Calculated properties

We ran transition-state theory on optB88-vdW//r2SCAN+rVV10 on Hf(NO3)4 adsorbed on a full inhibitor layer of acetylacetone (enol) (bound by Hacac → C5H7O2* + ½ H2; 2.7 per nm²) on bare copper(111) (1.48 nm² supercell) (remark: not checked against measurements; the inhibitors move aside, over an unknown barrier; with estimated vibrations) and found that its Arrhenius activation energy of molecular desorption (250 °C) is 1.56 eV, its log10 of the rate constant of molecular desorption in s⁻¹ (150 °C) is -0.9, its log10 of the rate constant of molecular desorption in s⁻¹ (250 °C) is 2.7 and its log10 of the rate constant of molecular desorption in s⁻¹ (350 °C) is 5.1.

When Os grown pseudomorphically on Zr(0001) is calculated with r2SCAN+rVV10 in VASP (remark: this method missed its lab check on wetting; the slab's magnetism may be an artefact), the binding energy per atom of the first monolayer against free atoms (positive if bound) is 7.56 eV and the energy per atom to bury the first monolayer under the substrate's top layer is -0.78 eV.

When interstitial Si in zinc-blende GaAs in F-43m (charge +2) is calculated with PBEsol (remark: from a small supercell, whose images affect the defect strongly), the distance from Si to As (the 4 nearest As) is 2.51 Å, the stretching force constant between Si and As (the 4 nearest As) is 3.3 eV/Å², the distance from Si to Ga (the 6 nearest Ga) is 2.96 Å and the stretching force constant between Si and Ga (the 6 nearest Ga) is 1.9 eV/Å².

When the CrH(O)2Cl···AlH2Cl product complex formed by gas-phase ligand exchange between CrO2Cl2 and AlH3 (2S+1 = 1) is calculated with PBE0-D3(BJ)//ωB97X-D3(BJ) (remark: not checked against measurements), the enthalpy at 298 K relative to the separated reactants is -216.0 kJ/mol.

When an oxygen–vacancy defect pair (O_C–v_Si) in 4H-SiC (4H polytype, charge -1, spin 1/2, on the hexagonal site of C and the quasi-cubic site of Si, about C1 symmetry, nucleus: C with 3 Si at 1.83 to 1.84 Å, with the most spin) is calculated with HSE06, the principal ¹³C hyperfine value (smallest in size) is 61.9 MHz, the principal ¹³C hyperfine value (middle in size) is 62.1 MHz, the principal ¹³C hyperfine value (largest in size) is 238 MHz and the core-polarization part of the isotropic ¹³C hyperfine coupling is -66.9 MHz.

We ran ωB97M-V//r2SCAN+rVV10 on the reaction O-H* + MoO2Cl2 → O-MoO2Cl* + HCl (first ligand exchange) on amorphous HfO2 with 6.7 OH per nm² (1.19 nm² cell) (remark: r2SCAN+rVV10 missed its lab check on barriers; one patch of a glass that a learned potential made; the saddle may be that of another motion) and found that its activation barrier (from the adsorbed state) is 1.03 eV and its transition-state energy (relative to the separated reactants) is -0.83 eV.

We ran r2SCAN on N on O's site in amorphous In-Ga-Zn oxide (In:Ga:Zn = 10:1:1) (charge +1, as N bonded to an O, with O bonded to In at 2.18 Å, In at 2.24 Å, In at 2.60 Å, and N bonded to Ga at 1.94 Å, In at 2.17 Å, In at 2.39 Å) (remark: a learned potential made the glass) and found that its O-N bond length is 1.529 Å, its highest harmonic wavenumber of the defect's atoms, with the host held is 781 cm-1, its Bader charge of that O is -0.92 e and its Bader charge of that N is -0.89 e.

When the second transition state in the aqueous cleavage of the Si-H bond of Si(SiH3)3-H (a cluster model of silicon) by water (helped by F⁻) (3 further explicit waters, etchant at 1 mol/L, associative path; at this point: Si-H breaks and H transfer) is calculated with ωB97M-V/SMD//B3LYP-D4, the Si-H Wiberg bond order (bond to the leaving group) is 0.61, the intrinsic atomic orbital charge on the central Si is 0.34 e and the intrinsic atomic orbital charge on the leaving H is -0.32 e.

We ran ωB97X-D3(BJ) on gaseous TaCl4(OSiMe3)⁻ (doublet, anion of: tetrachloro(trimethylsiloxo)tantalum) and found that its zero-point energy is 3.281 eV.

We ran transition-state theory on rev-vdW-DF2//r2SCAN+rVV10 on the reaction Ru(EtCp)2 → Ru(EtCp)* + EtCp* (Ru(EtCp)2 = bis(ethylcyclopentadienyl)ruthenium) at a full inhibitor layer of (dimethylamino)trimethylsilane (bound by SiMe3(NMe2) → SiC5H14N* + ½ H2; 2.0 per nm²), less one molecule per cell, on bare cobalt(0001) (cell footprint 1.47 nm², gas pressure set to 10 Pa) (remark: not checked against measurements; from a constrained structure, not a true saddle; the product can fall back, so it assumes a further step that takes 1 s; with estimated vibrations) and found that its log10 of the net rate per site in s⁻¹, ignoring competing reactions (150 °C) is -0.1, its log10 of the net rate per site in s⁻¹, ignoring competing reactions (250 °C) is -0.3 and its log10 of the net rate per site in s⁻¹, ignoring competing reactions (350 °C) is -0.8.

We ran transition-state theory on rev-vdW-DF2//r2SCAN+rVV10 on MoO2Cl2 adsorbed on a full inhibitor layer of (dimethylamino)trimethylsilane (bound by SiMe3(NMe2) + H* → SiC3H9* + C2H7N; 3.0 per nm²), less one molecule per cell, on monoclinic ZrO2(-111), hydroxylated (4.5 bridging OH per nm²) (cell footprint 1.33 nm², gas pressure set to 10 Pa) (remark: not checked against measurements; with estimated vibrations) and found that its log10 of the equilibrium fractional coverage by the intact molecule, ignoring reactions (400 °C) is -2.5.

When a surface Ti atom (bonded to 5 N, and to N of the adsorbate; level with the adsorbate-free surface's top heavy atom; one of 2 alike) beside intact adsorbed benzotriazole on clean (100)-oriented TiN surface (areal coverage of 0.86 per square nanometer) is calculated with r2SCAN ΔSCF on r2SCAN+rVV10 geometries (remark: its lab check passed, but had no case like this; its calibration, in a metal, may not carry over), the core-level Ti 2p3/2 binding energy (from the Fermi level, calibrated to one measured line) is 454.85 eV.

We ran transition-state theory on optB88-vdW//r2SCAN+rVV10 on trichloro(cyclopentadienyl)hafnium adsorbed on amorphous SiO2 surface with an OH density of 4.1 nm⁻² (cell footprint 1.45 nm², gas pressure set to 10 Pa) (remark: not checked against measurements; one patch of a glass that a learned potential made; the slab has a lower form) and found that its log10 of the equilibrium fractional coverage by the intact molecule, ignoring reactions (250 °C) is -5.3.

When the 12 O atoms (those within 4 Å of the defect) at an O vacancy (charge +2; the missing O was bonded to 2 In and 2 Zn; nearest metals In at 2.5 Å, Zn at 2.6 Å, Zn at 2.6 Å, Zn at 2.6 Å and In at 2.7 Å) in amorphous In-Ga-Zn oxide (In:Ga:Zn = 5:1:6) is calculated with r2SCAN (remark: not checked against measurements; a learned potential made the glass; without the cell's charged background, about 0.2 eV higher per unit of positive charge), the mean initial-state O 1s binding-energy shift (relative to the same atoms without the defect) is 0.27 eV.

When palladium substituting for copper in CuAl2 in I4/mcm, no. 140 is calculated with PBEsol (remark: not checked against measurements), the formation energy relative to that of Pd's most stable site (extreme Cu-rich limit, where a native defect costs no energy) is 0.00 eV, the formation energy relative to that of Pd's most stable site (extreme Al-rich limit, where a native defect costs no energy) is 0.00 eV and the formation energy relative to that of Pd's most stable site (chemical potentials midway between their two extremes) is 0.00 eV.

We ran LAK on r2SCAN geometries on an O vacancy holding one H (charge 0; as H on metal; the missing O was bonded to 2 In and 1 Ga; nearest metals Ga at 1.6 Å, In at 1.8 Å, In at 3.2 Å, Ga at 3.2 Å and Zn at 3.5 Å) in a-In–Ga–Zn–O with cation ratio In:Ga:Zn = 2:1:2 (remark: not checked against measurements; a learned potential made the glass; this form is never the stable one in HSE06) and found that its standard deviation of the whole ESR pattern from In, Ga and H hyperfine splittings is 588.5 mT, its standard deviation of the whole ESR pattern from In, Ga and H hyperfine splittings (without the nucleus that adds most) is 8.6 mT and its participation ratio of the spin (as a share of a cell of about 160 atoms) is 0.033.

When a nickel interstitial in B4C in Cm, no. 8 is calculated with r2SCAN with HSE06 band edges (remark: a lower state may be missing; less sure for a partly filled d or f shell; the host's gap may be too narrow), the transition level above valence band (+1/0) is 1.09 eV and the transition level below conduction band (+1/0) is 2.71 eV.

When a substitutional fluorine impurity (F_O) in amorphous In-Ga-Zn-O of composition In:Ga:Zn = 3:1:2 (in place of an O atom that was bonded to Zn at 1.96 and 2.05 Å and In at 2.11 and 2.31 Å, Fermi level at the bottom of the conduction band, with 1/2 F2 and 1/2 O2 as references) is calculated with r2SCAN (remark: a learned potential made the glass; not checked against measurements; one site in one model; in a larger cell the conduction band may take its electrons), the formation energy (charge -1) is 0.59 eV.

When the complex formed between MoO2Br2 and SiF(OSiH3)3 in the gas phase before they react to yield MoO2BrF and SiBr(OSiH3)3 (singlet; second reactant: a molecular model of a fluoride; surface modeled: silica) is calculated with PW6B95-D3(BJ)//ωB97X-D3(BJ) (remark: not checked against measurements), the enthalpy at 298 K relative to the separated reactants is -39.6 kJ/mol.

When one impact of a neutral 15 eV Ar atom on bare Mo(110) slab (incident along the normal, aimed at a point 0.1 Å from the middle of the widest gap between the top atoms, on a line that passes 1.56 Å from Mo at the top and 1.72 Å from Mo at the top, slab at 0 K, at the moment of the greatest force on the projectile) is calculated with r2SCAN (remark: not checked against measurements; one trajectory, not a mean), the potential energy (relative to the slab at rest and the projectile far away) is 10.32 eV.

When a Ga atom (bonded to 5 O; 3.41 Å from the defect) at an O vacancy holding two H (charge 0; as two H on metals; the missing O was bonded to 1 In and 2 Ga; nearest metals Ga at 1.9 Å, In at 2.4 Å, In at 3.1 Å, Ga at 3.3 Å and Ga at 3.4 Å) in amorphous In-Ga oxide (In:Ga = 1:2) is calculated with r2SCAN (remark: such values missed their lab check; a learned potential made the glass; includes a lasting rearrangement of the glass), the quadrupole coupling C_Q of ⁷¹Ga is -14.6 MHz and the field-gradient asymmetry η is 0.62.

When an initially bare In2O3(111) slab in the bixbyite structure with 3.4 O/nm² removed and 2 Cl added in place of each (1.78 nm² surface cell) is calculated with r2SCAN+rVV10 (remark: a rebuilt layer, which a real surface needn't reach), the shift of the vacuum level from the unmodified surface (against the potential deep in the slab) is 0.73 eV.

We ran RPBE//rev-vdW-DF2 on the reaction Rh(CH2CHCHCH2)(Cp)* + O* → Rh(CH2CHCCH2)(Cp)* + OH* on Rh(111) and found that its activation barrier from the separately adsorbed reactants is 1.78 eV.

We ran rev-vdW-DF2 on the sublimation 1/2 Mg2(iPr-amd)4(s) → MgC16H34N4(g) (molecular solid crystallizing in C2/c, primitive cell containing 2 formula units) (remark: this method missed its lab check on differences between like compounds; this functional's sublimation energies depend on the pseudopotentials) and found that its static sublimation energy (no vibrations) is 140.7 kJ/mol and its sublimation enthalpy at 298 K (estimated as the static energy minus 2RT) is 135.7 kJ/mol.